Computed values

At the LAK on r2SCAN geometries level, an O atom (bonded to 2 In, 1 Ga and 1 Zn; 2.79 Å from the defect) at an O vacancy holding one H (charge +1; as H on metal; the missing O was bonded to 2 In, 1 Ga and 1 Zn; nearest metals Ga at 2.0 Å, In at 2.0 Å, In at 2.5 Å, Zn at 2.8 Å and Zn at 3.5 Å) in low-density amorphous InGaZnO₄ (4.75 g/cm³) (remark: such values missed their lab check; a learned potential made the glass; the sign means little, as η is near 1) shows a ¹⁷O quadrupolar coupling constant C_Q of 3.22 MHz.
According to LAK on r2SCAN geometries, an O atom (bonded to 1 Ga and 2 Zn; 3.68 Å from the defect) at interstitial H (charge +1; as a hydroxyl; nearest metals Zn at 2.5 Å, Zn at 2.7 Å, In at 2.7 Å, Zn at 2.7 Å and Ga at 2.8 Å) in amorphous multicomponent oxide with In, Ga and Zn cations in a mole ratio of 1:3:6 (remark: such values missed their lab check; a learned potential made the glass; includes a lasting rearrangement of the glass) has a ¹⁷O quadrupolar coupling constant C_Q of 3.27 MHz.
According to harmonic transition-state theory on r2SCAN+rVV10//rev-vdW-DF2, the reaction HCOOH* → CHOH* + O* on Ru(0001) precovered with 1.3 PhEt per nm² (1.59 nm² cell, PhEt: ethylbenzene) (remark: the same calculation in rev-vdW-DF2 missed its lab check on clean surfaces' barriers) has a log10(kf/s⁻¹) at 200 °C of 7.6, a log10(kf/s⁻¹) at 300 °C of 8.4 and a log10(kf/s⁻¹) at 400 °C of 8.9.
According to rev-vdW-DF2, MoF₅* + Si(CH₃)₃* → MoF₄* + SiF(CH₃)₃* on Mo(110) (remark: this method puts whole depositions too far uphill) has a reaction energy with each species adsorbed separately of -0.08 eV.
At the RPBE level, Li on Ti's site in C54 TiSi2 [Fddd] (remark: not checked against measurements) shows an Ω_rel of 0.8 Å^3, a biaxial strain coefficient of the formation energy, (001) plane, tensile strain positive of 20 meV/% and a strain derivative of the defect formation energy under uniaxial tension along [100] of 27 meV/%.
According to HISS + transition-state theory with a kT/h prefactor, a carbon dangling bond with three silicon back bonds near the interface between SiO₂ and the polar surfaces of 4H-SiC (0.8 Å into the 4H-SiC from interface 2, the C face, (000-1), of 4H-SiC against SiO2, total charge 0, reaction: C-H → bare C + H in a nearby bond) (remark: one path at one site in one model; the same calculation in HSE06 missed its lab check) has a log10(kf/s⁻¹) with zero-point energy correction at 125 °C of -34.1, a log10(kf/s⁻¹) with zero-point energy correction at 400 °C of -14.7, a zero-point-corrected log10 of the reverse reaction rate in s⁻¹ at 125 °C of 9.1 and a zero-point-corrected log10 of the reverse reaction rate in s⁻¹ at 400 °C of 10.9.
At the RPBE ΔSCF on r2SCAN+rVV10 geometries level, a C atom (in C6H6N; bonded to N and 2 C) of the adsorbed product of the step aniline → NHPh* + H* (aniline dissociates at a bond to H) on clean Cu(111) surface (coverage 1.14 per nm²) (remark: not checked against measurements; the product may have lower forms) shows a core-level C 1s binding-energy shift (relative to C bonded to N and 2 C in gaseous aniline, after adding the adsorbate-free surface's work function) of -1.29 eV.
At the RPBE on r2SCAN+rVV10 geometries level, Cu adatom on freestanding 1T-PtSe₂ (monolayer) with an isolated Pt vacancy (remark: the same calculation in r2SCAN+rVV10 missed its lab check; may not be converged) shows a transition-state energy relative to the isolated atom, for passage through the sheet of -1.43 eV and an ETS for penetration vs. adatom on the pristine sheet of -0.24 eV.